trigonal Nb6HgTe8 [P-3, no. 147] was studied in r2SCAN+rVV10, where its width of the hyperbolic range of photon energy equals 0.00 eV, its chroma C* equals 6, its lightness L* equals 72, its redness a* equals 4, its yellowness b* equals 4 and its least plasma energy over polarisations equals 0.52 eV.
Within DFT (r2SCAN), cubic In3Si23 [Pm-3n, no. 223] is found to have a width of the hyperbolic range of photon energy of 0.00 eV, a chroma C* of 7, a lightness L* of 75.4, a redness a* of -3, a yellowness b* of -7 and a least plasma energy over polarisations of 2.32 eV.